Simulation summary

With PBE0-D3(BJ)//ωB97X-D3(BJ), we obtain for gaseous Ni(CH3N(CH3)NH)Cl (remark: a ground state's spin is unsure) an E(singlet) − E(triplet) of 3.2 kJ/mol.
Calculations on gaseous Ni(NH2)2 with r2SCAN-D4//ωB97X-D3(BJ) (remark: the singlet is spin-contaminated, so the true gap may be twice this) yield an E(singlet) − E(triplet) of 14.9 kJ/mol.
Calculations on gaseous Ni(CH3C(O)O)Cl with PBE0-D3(BJ)//ωB97X-D3(BJ) (remark: the singlet is spin-contaminated, so the true gap may be twice this) yield an E(singlet) − E(triplet) of 40.0 kJ/mol.
With PW6B95-D3(BJ)//ωB97X-D3(BJ), we obtain for gaseous RhCl2F an E(singlet) − E(triplet) of 23.9 kJ/mol.